Simulation summary

| Formula | Symmetry | System | Theory | Remark | Result |
|---|---|---|---|---|---|
| tetragonal Al$_2$CuNi | P4/mmm, No. 123 | (110) face, 6.2 Å thick layer | GGA-PBEsol | - | density of states within about 0.2 eV of the Fermi level 0.429 states/eV per atom |
| monoclinic NbHfS$_4$ | P2/m, No. 10 | - | GGA-PBE | - | density of states within about 0.2 eV of the Fermi level 0.378 states/eV per atom |
| Tl2WCl6 | Fm-3m | (111) surface, 11.6 Å film | GGA-PBE | - | density of states within about 0.2 eV of the Fermi level 1.264 states/eV per atom |
| TaNb3C4 | R-3m | (11-20) surface, 6.3 Å film | GGA-PBEsol | doubtful | density of states within about 0.2 eV of the Fermi level 0.455 states/eV per atom |
| Mn2CoNi | P4/mmm | - | GGA-PBEsol | doubtful | density of states within about 0.2 eV of the Fermi level 0.828 states/eV per atom |
| corundum V2O3 | R-3c | (0001) surface, 9.5 Å film | GGA-PBEsol | - | density of states within about 0.2 eV of the Fermi level 0.601 states/eV per atom; spin polarisation near the Fermi level 30.82 %; largest spin moment on one atom 1.723 μB |
| rhombohedral AgLiH$_3$ | R3c, No. 161 | - | GGA-PBE | - | density of states within about 0.2 eV of the Fermi level 0.111 states/eV per atom |
| tetragonal Mo$_2$Ti$_2$CN | I$\bar{4}$m2, No. 119 | - | DFT-LDA | - | density of states within about 0.2 eV of the Fermi level 0.796 states/eV per atom |
| cubic ZnPtSc$_2$ | Fm$\bar{3}$m, No. 225 | (110) face, 4.6 Å thick layer | DFT-LDA | - | density of states within about 0.2 eV of the Fermi level 1.137 states/eV per atom |
| Hf2ZrSe4Te2 | C2/m | sheet, 1 layer | vdW-DF-cx | doubtful | density of states within about 0.2 eV of the Fermi level 0.137 states/eV per atom |
| WC-type MoN | P-6m2 | (11-20) surface, 5.7 Å film | r2SCAN meta-GGA | - | density of states within about 0.2 eV of the Fermi level 0.376 states/eV per atom |
| B2 PdLi | - | (110) face, 6.2 Å thick layer | GGA-PBEsol | - | density of states within about 0.2 eV of the Fermi level 0.388 states/eV per atom |
| bcc W | - | - | r2SCAN meta-GGA | - | density of states within about 0.2 eV of the Fermi level 0.389 states/eV per atom; mean Fermi velocity 8.607 10⁵ m/s |
| 4H hexagonal Ag | - | (0001) face, 16.9 Å thick layer | GGA-PBEsol | - | density of states within about 0.2 eV of the Fermi level 0.291 states/eV per atom |
| CoNiSi | Pnma | (100) surface, 9.8 Å film | GGA-PBEsol | - | density of states within about 0.2 eV of the Fermi level 0.928 states/eV per atom |
| monoclinic NbTaPdS$_6$ | Cm, No. 8 | nanosheet, 2 layers thick | DFT-LDA | - | density of states within about 0.2 eV of the Fermi level 0.157 states/eV per atom |
| TaCo3 | - | (0001) film, about 10 Å thick, with Al for the outermost Co | r2SCAN meta-GGA | - | density of states within about 0.2 eV of the Fermi level 0.357 states/eV per atom; spin polarisation near the Fermi level -62.38 %; largest spin moment on one atom 0.767 μB |
| orthorhombic AlY$_2$Si$_2$ | Immm, No. 71 | (100) face, 10.2 Å thick layer | GGA-PBE | - | density of states within about 0.2 eV of the Fermi level 0.637 states/eV per atom |
| orthorhombic AlGa | Aem2, No. 39 | (100) face, 9.1 Å thick layer | GGA-PBE | doubtful | density of states within about 0.2 eV of the Fermi level 0.225 states/eV per atom |
| tetragonal Cu$_2$STe | P4mm, No. 99 | nanosheet, thickness 1 layer | DFT-LDA | - | density of states within about 0.2 eV of the Fermi level 0.500 states/eV per atom |
| WTiSi2 | Imm2 | - | GGA-PBEsol | - | density of states within about 0.2 eV of the Fermi level 0.362 states/eV per atom; mean Fermi velocity 5.251 10⁵ m/s |
| cubic InCuBaH$_6$ | F$\bar{4}$3m, No. 216 | (110) face, 8.1 Å thick layer | PBE+D4 | - | density of states within about 0.2 eV of the Fermi level 0.191 states/eV per atom |
| beta-Sn | I41/amd | (110) surface, 12.4 Å film | GGA-PBEsol | doubtful: the k-mesh, or the interpolation on it, may be too coarse | density of states within about 0.2 eV of the Fermi level 0.571 states/eV per atom |
| cubic Rh | Fm$\bar{3}$m, No. 225 | (311) face, 9.1 Å thick layer | GGA-PBE | - | density of states within about 0.2 eV of the Fermi level 1.500 states/eV per atom |